We ran r2SCAN on Y3Co13B2 [P6/mmm] and found that its density is 7.60 g cm⁻³, its E_compound − E_competing phases is 52 meV per atom, its cohesive energy Ec is 4.95 eV/atom and its N(EF) is 0.91 per eV per atom. When WHf7Zn16O32 [C2/m] is calculated with r2SCAN, the density is 7.01 g cm⁻³, the E_compound − E_competing phases is 89 meV per atom and the cohesive energy Ec is 5.37 eV/atom. When Ti3GeC [Cmcm] is calculated with r2SCAN, the density is 5.47 g cm⁻³, the cohesive energy Ec is 5.97 eV/atom and the N(EF) is 0.605 per eV per atom. We ran r2SCAN on CoZr36 [P-6m2] (no spin) and found that its density is 6.45 g cm⁻³, its cohesive energy Ec is 5.61 eV/atom and its N(EF) is 0.826 per eV per atom.